crystal & space group & system & theory & result \\
\hline
Ba2SrMg & P4/mmm & with the lattice vectors of Ba2SrZn & HSE12s & density of states within about 0.2 eV of the Fermi energy 1.207 states/eV per atom \\
CaRu3B2 & P6/mmm & - & r²SCAN & density of states within about 0.2 eV of the Fermi energy 0.961 states/eV per atom; unscreened plasma energy averaged over polarisation directions 4.999 eV; free-carrier plasma energy in the ab plane 3.866 eV; unscreened plasma frequency along c 6.715 eV; directionally averaged resistivity–mean free path product 7.525 10⁻¹⁶ Ω m²; basal-plane resistivity scaling figure of merit (ρ0λ) 11.24 10⁻¹⁶ Ω m² \\
Pt3Cd & Pm-3m & - & rev-vdW-DF2 & density of states within about 0.2 eV of the Fermi energy 1.021 states/eV per atom \\
MgScInGa & Pmmm & - & HSE06 & density of states within about 0.2 eV of the Fermi energy 0.248 states/eV per atom; average vF 9.109 10⁵ m/s; G_VRH 50.64 GPa; VRH-averaged elastic modulus E 121.3 GPa; Poisson's ratio (Hill) 0.198; longitudinal wave speed cL in a polycrystal 5.058 km s⁻¹ \\